DFT results

GaN, Li–Zn complex (Li_{Ga}–Zn_{Ga}), lowest-energy configuration for each charge state / HSE (remark: not checked against measurements) / lowest principal value of the elastic dipole (positive if it expands the crystal) (charge -1, Fermi level at the valence band top): 3.9 eV / middle principal value of the elastic dipole (positive if it expands the crystal) (charge -1, Fermi level at the valence band top): 7.0 eV / highest principal value of the elastic dipole (positive if it expands the crystal) (charge -1, Fermi level at the valence band top): 7.8 eV
C (Fd-3m), S on C's site next to a vacancy of C, in its lowest form at each charge / r²SCAN / lowest principal value of the elastic dipole (positive if it expands the crystal) (charge -2, Fermi level at the valence band top): -4.4 eV / middle principal value of the elastic dipole (positive if it expands the crystal) (charge -2, Fermi level at the valence band top): 22.0 eV / highest principal value of the elastic dipole (positive if it expands the crystal) (charge -2, Fermi level at the valence band top): 22.0 eV
rutile GeO2 (P42/mnm), Rh on Ge's site, in its lowest form at each charge / r²SCAN (remark: the supercell may bias an open shell's anisotropy; not checked against measurements) / lowest principal value of the elastic dipole (positive if it expands the crystal) (charge 0): 4.0 eV / middle principal value of the elastic dipole (positive if it expands the crystal) (charge 0): 5.0 eV / highest principal value of the elastic dipole (positive if it expands the crystal) (charge 0): 11.1 eV
quartz (SiO2) (P3221), Ge–O complex (Ge_{Si}–O_{i}), lowest-energy configuration for each charge state / HSE (remark: the supercell may bias an open shell's anisotropy; not checked against measurements) / lowest principal value of the elastic dipole (positive if it expands the crystal) (charge -1, Fermi level at the valence band top): 0.0 eV / middle principal value of the elastic dipole (positive if it expands the crystal) (charge -1, Fermi level at the valence band top): 1.3 eV / highest principal value of the elastic dipole (positive if it expands the crystal) (charge -1, Fermi level at the valence band top): 7.1 eV
4H-SiC (P63mc), N on C's site next to Ti on Si's site, in its lowest form at each charge / HSE (remark: not checked against measurements) / lowest principal value of the elastic dipole (positive if it expands the crystal) (charge +1, Fermi level at the valence band top): -4.5 eV / middle principal value of the elastic dipole (positive if it expands the crystal) (charge +1, Fermi level at the valence band top): 4.1 eV / highest principal value of the elastic dipole (positive if it expands the crystal) (charge +1, Fermi level at the valence band top): 9.9 eV
cubic BAs (F-43m), Pd in an interstitial position, in the lowest-energy configuration along its migration path / r²SCAN (remark: not checked against measurements) / lowest principal value of the elastic dipole (positive if it expands the crystal) (charge 0): 13.7 eV / middle principal value of the elastic dipole (positive if it expands the crystal) (charge 0): 18.8 eV / highest principal value of the elastic dipole (positive if it expands the crystal) (charge 0): 18.8 eV
θ-TaN (P-6m2), vanadium (V, which isn't a vacancy) on Ta's site next to a vacancy of Ta, in the lowest form on its migration path / r²SCAN (remark: not checked against measurements) / lowest principal value of the elastic dipole (positive if it expands the crystal): -31.7 eV / middle principal value of the elastic dipole (positive if it expands the crystal): -10.2 eV / highest principal value of the elastic dipole (positive if it expands the crystal): -7.0 eV
beta-Ga2O3, Hf–Zn complex (Hf_{Ga}–Zn_{Ga}), lowest-energy configuration for each charge state / HSE (remark: the supercell may bias an open shell's anisotropy; not checked against measurements) / lowest principal value of the elastic dipole (positive if it expands the crystal) (charge +1, Fermi level at the valence band top): 9.4 eV / middle principal value of the elastic dipole (positive if it expands the crystal) (charge +1, Fermi level at the valence band top): 14.8 eV / highest principal value of the elastic dipole (positive if it expands the crystal) (charge +1, Fermi level at the valence band top): 15.2 eV
Si, Se–F complex (Se_{Si}–F_{i}), lowest-energy configuration for each charge state / r²SCAN / lowest principal value of the elastic dipole (positive if it expands the crystal) (charge +1, Fermi level at the valence band top): 4.2 eV / middle principal value of the elastic dipole (positive if it expands the crystal) (charge +1, Fermi level at the valence band top): 4.9 eV / highest principal value of the elastic dipole (positive if it expands the crystal) (charge +1, Fermi level at the valence band top): 21.6 eV
rhombohedral perovskite LaAlO3, Sr–H complex (Sr_{La}–H_{i}), lowest-energy configuration for each charge state / r²SCAN (remark: rough, as the host's stress is far from linear; the pair may not be bound; not checked against measurements) / lowest principal value of the elastic dipole (positive if it expands the crystal) (charge -2, Fermi level at the valence band top): -1.9 eV / middle principal value of the elastic dipole (positive if it expands the crystal) (charge -2, Fermi level at the valence band top): 12.4 eV / highest principal value of the elastic dipole (positive if it expands the crystal) (charge -2, Fermi level at the valence band top): 14.8 eV
β-Si3N4, Al–B complex (Al_{Si}–B_{Si}), lowest-energy configuration for each charge state / HSE (remark: not checked against measurements) / lowest principal value of the elastic dipole (positive if it expands the crystal) (charge 0): -17.6 eV / middle principal value of the elastic dipole (positive if it expands the crystal) (charge 0): 0.6 eV / highest principal value of the elastic dipole (positive if it expands the crystal) (charge 0): 13.6 eV
GaAs, N–Sn complex (N_{As}–Sn_{Ga}), lowest-energy configuration for each charge state / r²SCAN / lowest principal value of the elastic dipole (positive if it expands the crystal) (charge -1, Fermi level at the valence band top): -9.6 eV / middle principal value of the elastic dipole (positive if it expands the crystal) (charge -1, Fermi level at the valence band top): -9.6 eV / highest principal value of the elastic dipole (positive if it expands the crystal) (charge -1, Fermi level at the valence band top): 6.3 eV
InP, In-site Au, lowest-energy configuration for each charge state / r²SCAN / lowest principal value of the elastic dipole (positive if it expands the crystal) (charge -1, Fermi level at the valence band top): -6.8 eV / middle principal value of the elastic dipole (positive if it expands the crystal) (charge -1, Fermi level at the valence band top): -2.1 eV / highest principal value of the elastic dipole (positive if it expands the crystal) (charge -1, Fermi level at the valence band top): -2.1 eV
A-type La2O3, Al–Zr complex (Al_{La}–Zr_{La}), lowest-energy configuration for each charge state / HSE (remark: not checked against measurements) / lowest principal value of the elastic dipole (positive if it expands the crystal) (charge +1, Fermi level at the valence band top): -20.6 eV / middle principal value of the elastic dipole (positive if it expands the crystal) (charge +1, Fermi level at the valence band top): -15.8 eV / highest principal value of the elastic dipole (positive if it expands the crystal) (charge +1, Fermi level at the valence band top): 1.7 eV
hafnon (HfSiO4), B–N complex (B_{Si}–N_{O}), lowest-energy configuration for each charge state / r²SCAN (remark: the supercell may bias an open shell's anisotropy; not checked against measurements) / lowest principal value of the elastic dipole (positive if it expands the crystal) (charge -1, Fermi level at the valence band top): -9.1 eV / middle principal value of the elastic dipole (positive if it expands the crystal) (charge -1, Fermi level at the valence band top): -7.1 eV / highest principal value of the elastic dipole (positive if it expands the crystal) (charge -1, Fermi level at the valence band top): -2.6 eV
HfO2 (Pca21), Sr–Ta complex (Sr_{Hf}–Ta_{Hf}), lowest-energy configuration for each charge state / r²SCAN (remark: not checked against measurements) / lowest principal value of the elastic dipole (positive if it expands the crystal) (charge -1, Fermi level at the valence band top): 12.0 eV / middle principal value of the elastic dipole (positive if it expands the crystal) (charge -1, Fermi level at the valence band top): 13.6 eV / highest principal value of the elastic dipole (positive if it expands the crystal) (charge -1, Fermi level at the valence band top): 21.4 eV